According to RPBE, diffusion of the Si self-interstitial along the (112)[1-10] symmetric tilt grain boundary in C11b WSi2 (remark: not checked against measurements) has an energy of the defect at the boundary minus that of the same defect in bulk WSi2 of -4.59 eV.

At the RPBE level, diffusion of the Si vacancy along the coincidence interface of tetragonal WSi2(110) with N-terminated TiN(111) (matched at 4:9 surface cells, rotated by 0.2°, TiN strained by 1.2% and 0.4%) (remark: the same calculation in r2SCAN missed its lab check; an idealized interface) shows an energy of the defect at the boundary minus that of the same defect in bulk WSi2 of -1.05 eV.